{"compound": "monoclinic Ga2Sc3InN6 (gallium scandium indium nitride)", "space_group": "Cm", "method": "PBEsol", "directionally averaged hole effective mass (harmonic mean) [mₑ]": 0.627}
{"compound": "Na3Y3Se5S", "space_group": "Cm", "method": "r2SCAN", "directionally averaged hole effective mass (harmonic mean) [mₑ]": 0.508, "ω_max(Γ) of the simulation cell [cm⁻¹]": 244.0, "mixing enthalpy with respect to R-3m NaYS2 and R-3m NaYSe2 [meV per atom]": 3.065}
{"compound": "molybdenum disulfide (MoS2)", "system": "two-dimensional (2D) nanosheet", "method": "PBEsol", "E_vac − E_VBM [eV]": 5.97}
{"compound": "defect chalcopyrite zinc gallium telluride", "system": "neutral tellurium-on-zinc antisite (TeZn), supercell size: 35 atoms", "method": "PBE", "average outward relaxation of the first-neighbor shell around the defect [Å]": 0.361, "maximum displacement of a host atom from its unrelaxed position [Å]": 0.504}
{"compound": "tetragonal ordered HgTe0.5Se0.5", "space_group": "P-4m2", "method": "Stillinger-Weber (force field)", "ω_max(Γ) of the simulation cell [cm⁻¹]": 205.3, "mixing enthalpy with respect to F-43m HgTe and F-43m HgSe [meV per atom]": 8.210}
{"compound": "cubic tin disulfide (SnS2)", "space_group": "Fd-3m", "system": "(001) facet, t_film = 10.3 Å", "method": "PBEsol", "calculated minimum direct band gap [eV]": 0.857, "observed": "bulk SnS2 (CdI2 type, P-3m1): smallest direct gap = 2.88 eV (single crystal, forbidden direct transitions, optical absorption)"}
{"compound": "orthorhombic Mg5ZnO6 (magnesium zinc oxide)", "space_group": "Cmmm", "system": "neutral vacant magnesium site (VMg) (site 2 of 3), relative to the pure elements, supercell of 24 atoms", "method": "LDA", "remark": "doubtful: it includes the strain energy of another functional's geometry", "formation energy [eV]": 8.36}
{"compound": "ZrHfO4", "space_group": "Pmmn", "system": "(010) surface, 7.1 Å film", "method": "HSE06@PBE", "electron affinity [eV]": 1.61}
{"compound": "rhombohedral Ag-Al compound AgAl", "space_group": "R-3m", "method": "LDA", "remark": "doubtful", "Fermi-surface average of v_F [10⁵ m/s]": 8.486}
{"compound": "tetragonal ordered Hf0.75Zr0.25O2", "space_group": "I-42m", "system": "neutral vacant hafnium site (VHf) (site 1 of 2), supercell size: 24 atoms", "method": "PBEsol", "remark": "doubtful: the cell may not be fully relaxed", "average outward relaxation of the first-neighbor shell around the defect [Å]": 0.191, "maximum displacement of a host atom from its unrelaxed position [Å]": 0.255}
{"compound": "In2GaAs2Sb", "space_group": "Imm2", "system": "(010) surface, 6.4 Å film", "method": "r2SCAN+D3(BJ)", "remark": "doubtful: it includes the strain energy of another functional's geometry", "γ_surf [J m⁻²]": 0.74}
{"compound": "orthorhombic Li2TaNbO6 (lithium tantalum niobium oxide)", "space_group": "Amm2", "method": "PBEsol", "a [Å]": 5.625, "lattice parameter b [Å]": 6.562, "lattice parameter c [Å]": 7.526, "crystal density [g/cc]": 4.587, "mean nearest-neighbour (NN) spacing [Å]": 1.895, "shortest nearest-neighbor distance [Å]": 1.775}
{"compound": "CuAu-ordered In0.5Ga0.5Sb", "method": "WC", "calculated energy gap between occupied and unoccupied states [eV]": 0.000}
{"compound": "hexagonal CaFCl", "space_group": "P63/mmc", "method": "PBE+D3", "calculated largest eigenvalue gap in the neighborhood of the Fermi level [eV]": 5.630, "calculated energy gap between occupied and unoccupied states [eV]": 5.630}
{"compound": "In2Bi", "space_group": "P-6m2", "method": "PBE", "average volume per atom [Å³ per atom]": 30.6}
{"compound": "rhombohedral BiSbSeTe2", "space_group": "R3m", "system": "two-dimensional (2D) nanosheet, 2-layer slab", "method": "LDA (VWN)", "m_e* [mₑ]": 0.09}
{"compound": "rhombohedral BiSbTe3", "space_group": "R3m", "system": "two-dimensional (2D) nanosheet, 3-layer slab", "method": "HSE06@PBE", "calculated minimum direct band gap [eV]": 0.558}
{"compound": "zincblende boron phosphide", "space_group": "F-43m", "system": "(110) facet, t_film = 20.8 Å", "method": "r2SCAN+D3(BJ)", "electron affinity [eV]": 5.07}
{"compound": "trigonal ordered Si0.5Ge0.5", "space_group": "P-3m1", "system": "neutral vacant germanium site (VGe) (next to 4 Ge), in-plane strain: -1.2% biaxial, plane: (0001), cell size: 32 atoms, μ_Si at the Si-rich limit", "method": "LDA", "remark": "doubtful: it includes the strain energy of another functional's geometry", "formation energy [eV]": 2.62}
{"compound": "rhombohedral ScIn2GaO6 (scandium indium gallium oxide)", "space_group": "R3", "method": "LDA", "remark": "doubtful", "directionally averaged hole effective mass (harmonic mean) [mₑ]": 1.964}
{"compound": "orthorhombic Ba-Sn compound BaSn", "space_group": "Cmcm", "system": "(001) facet, t_film = 14.2 Å", "method": "PBE", "γ_surf [J m⁻²]": 0.48}
{"compound": "HfPtS2Te2", "system": "two-dimensional (2D) nanosheet", "method": "HSEsol", "remark": "doubtful", "E_vac − E_VBM [eV]": 4.89}
{"compound": "orthorhombic Sn2SiGeO8", "space_group": "Immm", "method": "rigid-ion Morse (force field)", "Debye characteristic temperature from elastic data [K]": 663.1}
{"compound": "rhombohedral CdSnF6 (cadmium tin fluoride)", "space_group": "R-3", "system": "substitutional gallium impurity at the tin site (GaSn), +3% biaxial strain in the (0001) plane, 1/4 doping", "method": "PBE", "a [Å]": 5.812, "lattice parameter c [Å]": 14.30, "mean distance between the dopant and its 6 nearest neighbours [Å]": 1.921, "relative variation of the volume per atom [%]": -1.229}